Simulation summary

TiBi3Ag3Se8 (R-3m, rhombohedral) was studied in r²SCAN+rVV10, where its second-order elastic constant C11 equals 104 GPa, its second-order elastic constant C12 equals 39.6 GPa, its second-order elastic constant C13 equals 42.8 GPa, its second-order elastic constant C33 equals 70.1 GPa, its second-order elastic constant C44 equals 17.9 GPa and its second-order elastic constant C14 equals -7.3 GPa.
CuZnP2O7 (P-1) was studied in r²SCAN, where its second-order elastic constant C11 equals 182 GPa, its second-order elastic constant C12 equals 120 GPa, its second-order elastic constant C13 equals 103 GPa, its second-order elastic constant C22 equals 282 GPa, its second-order elastic constant C23 equals 83.9 GPa and its second-order elastic constant C33 equals 159 GPa.
RuMnY2Si2 (P-4m2, tetragonal) was studied in r²SCAN, where its (ρλ)_max (worst transport axis) equals 34.6 ×10⁻¹⁶ Ω m² and its current spin polarization equals 15 %.
MoW3V4 (Pmmm, orthorhombic) was studied in r²SCAN, where its electron occupation of the 3d subshell per vanadium atom equals 3.9, its occupied V 3d band center relative to the Fermi level equals -1.60 eV, its electron occupation of the 5d subshell per tungsten atom equals 5.0, its occupied W 5d band center relative to the Fermi level equals -2.18 eV, its electron occupation of the 4d subshell per molybdenum atom equals 5.4 and its occupied Mo 4d band center relative to the Fermi level equals -2.11 eV.
Within r²SCAN shifted to the HSE06 gap, HgBaO2 (R-3m, rhombohedral) is found to have a refractive index for 589 nm light polarised normal to the c axis of 1.81 and an index of refraction along c at a wavelength of 589 nm of 2.14.
Within r²SCAN, SnAg5Pd6 (P2/m, monoclinic) is found to have a mean atomic volume of 16.3 Å³ per atom.
Within r²SCAN, ScHfIrGa (P4mm) is found to have a Hf–Ir nearest-neighbor distance of 2.78 Å, a Sc–Ir nearest-neighbor distance of 2.86 Å and a Sc–Ga nearest-neighbor distance of 2.88 Å.
Within r²SCAN, Cr6ErGe6 (Amm2, orthorhombic) is found to have a second-order elastic constant C44 of 81.7 GPa, a second-order elastic constant C55 of 87.6 GPa and a second-order elastic constant C66 of 87.2 GPa.
LiN4H12B (Pca21, orthorhombic) was studied in r²SCAN+rVV10 shifted to the HSE06 gap, where its n(0) equals 1.56, its electronic dielectric constant equals 2.42, its n(589 nm) equals 1.57, its static electronic birefringence equals 0.008, its birefringence Δn at 589 nm equals 0.008 and its Abbe value equals 56.
Ir6Sc2C (Fm-3m, cubic) was studied in r²SCAN, where its lightness (L*) equals 78, its a* equals -1, its CIE b* equals -4 and its C*ab equals 4.
C5H11NO (Fdd2, orthorhombic) was studied in r²SCAN+rVV10, where its H–O nearest-neighbor distance equals 1.01 Å, its H–N nearest-neighbor distance equals 1.02 Å and its C–H nearest-neighbor distance equals 1.09 Å.
OsAc2O6 (P21/c, monoclinic) was studied in HSE, where its max. abs. magnetic moment per Os atom (within atomic spheres) equals 0.86 Bohr magnetons and its max. abs. magnetic moment per O atom (within atomic spheres) equals 0.11 Bohr magnetons.
RbCaICl2 (P4/mmm) was studied in r²SCAN+rVV10, where its energy spacing of the two uppermost valence bands equals 0.00 eV.
Y8AuSe4S3 (R-3m) was studied in r²SCAN, where its 4d-projected local density of states at the Fermi level per eV per yttrium atom equals 0.88, its 5d-projected local density of states at the Fermi level per eV per gold atom equals 0.095, its 4p-projected local density of states at the Fermi level per eV per selenium atom equals 0.11 and its 3p-projected local density of states at the Fermi level per eV per sulfur atom equals 0.061.
IrHgIn3 (Pm-3m) was studied in r²SCAN, where its N(EF) equals 0.24 per eV per atom.
CaMg12 (I4/mmm) was studied in r²SCAN, where its absorption cross section per unit volume of a small sphere in water from 400 to 700 nm equals 7.7 μm²/μm³ and its absorption cross section per unit volume of a small sphere in water from 700 to 1350 nm equals 1.9 μm²/μm³.
Within r²SCAN, Zn6NiBa2 (P-3m1, trigonal) is found to have a mean Bader effective charge QB of Ba of 1.20 e, a mean Bader effective charge QB of Ni of -0.59 e and a mean Bader effective charge QB of Zn of -0.30 e.
Na3BaO8 (I4/mmm, tetragonal) was studied in r²SCAN, where its N(EF) equals 0.48 per eV per atom.
Sc2KF7 (Cmmm, orthorhombic) was studied in r²SCAN, where its second-order elastic constant C44 equals 18.0 GPa, its second-order elastic constant C55 equals 22.9 GPa and its second-order elastic constant C66 equals 33.5 GPa.
Within r²SCAN, La3Ni2PdSn3 (P-62m) is found to have a mean Bader effective charge QB of La of 1.34 e, a mean Bader effective charge QB of Ni of -0.90 e, a mean Bader effective charge QB of Pd of -0.96 e and a mean Bader effective charge QB of Sn of -0.42 e.
Y4CAsSe2 (P2/m) was studied in r²SCAN, where its electron occupation of the 4d subshell per yttrium atom equals 1.9, its electron occupation of the 2p subshell per carbon atom equals 3.4, its occupied C 2p band center relative to the Fermi level equals -2.06 eV, its electron occupation of the 4s subshell per arsenic atom equals 1.4, its occupied As 4s band center relative to the Fermi level equals -11.33 eV and its electron occupation of the 4p subshell per arsenic atom equals 3.9.
Within r²SCAN+U+rVV10, MnErCsCl6 (P312, trigonal) is found to have a Vzz at the Cs nucleus of -5.75 ×10²¹ V/m², a quadrupole asymmetry parameter for cesium of 0.00, an absolute value of the nuclear quadrupole coupling constant of cesium of 0.477 MHz, a highest NQR transition frequency for Cs of 0.102 MHz, a Vzz at the Mn nucleus of -0.28 ×10²¹ V/m² and a quadrupole asymmetry parameter for manganese of 0.00.
Within r²SCAN, Fr3ThF7 (Cm) is found to have a m*h (13° off [101]) of 7.5 m_0, a m*h,b of 29 m_0 and a hole effective mass along [10−1] of 40 m_0.
Within r²SCAN, InPt2Np2 (P4/mbm, tetragonal) is found to have a mean Bader effective charge QB of Np of 1.48 e, a mean Bader effective charge QB of Pt of -1.42 e and a mean Bader effective charge QB of In of -0.11 e.
Within HSE, PdHgBaF6 (C2, monoclinic) is found to have a calculated min. direct gap of 3.76 eV, a calculated band gap with SOC of 3.46 eV and a calculated Eg^dir (with SOC) of 3.71 eV.
Within r²SCAN, GaZn3Mg (P21/m, monoclinic) is found to have a mean Bader effective charge QB of Mg of 1.54 e, a mean Bader effective charge QB of Zn of -0.37 e and a mean Bader effective charge QB of Ga of -0.43 e.
Within r²SCAN, Pt2PdMg3 (Cmmm, orthorhombic) is found to have a (ρλ)_max (worst transport axis) of 16.5 ×10⁻¹⁶ Ω m².
Al4PtIrY2 (Amm2, orthorhombic) was studied in r²SCAN, where its Drude plasma frequency equals 3.90 eV, its Fermi velocity vF (rms) equals 4.51 ×10⁵ m/s, its resistivity–mean free path product (ρλ) equals 16.1 ×10⁻¹⁶ Ω m², its lowest free-carrier plasma energy equals 3.11 eV, its highest plasma frequency ωp in any direction equals 4.78 eV and its ρ × λ (best axis) equals 11.2 ×10⁻¹⁶ Ω m².
Within r²SCAN, Fe2NiAuN (P4/mmm) is found to have a N(EF) of 0.39 per eV per atom.
KNaSn2F6 (R3) was studied in r²SCAN shifted to the HSE06 gap, where its direct-transition absorption onset at α = 1 × 10⁴ cm⁻¹ equals 5.16 eV, its calculated absorption edge offset above Eg equals 0.08 eV, its direct-transition absorption onset at α = 10 × 10⁴ cm⁻¹ equals 5.54 eV, its α at 589 nm (direct transitions only) equals 0.00 per μm and its η_max of an ideal 0.5 μm thick solar cell (direct transitions only) equals 0.0 %.
Within r²SCAN, BiSnIn4 (Pmma, orthorhombic) is found to have a mean Bader effective charge QB of In of 0.13 e, a mean Bader effective charge QB of Sn of -0.18 e and a mean Bader effective charge QB of Bi of -0.34 e.
Within r²SCAN+rVV10 shifted to the HSE06 gap, RaLiP (Pnma, orthorhombic) is found to have a n(0) of 2.77, an electronic dielectric constant of 7.68, a n(589 nm) of 3.65, a static electronic birefringence of 0.165, a birefringence Δn at 589 nm of 0.527 and a direct-transition absorption onset at α = 1 × 10⁴ cm⁻¹ of 1.79 eV.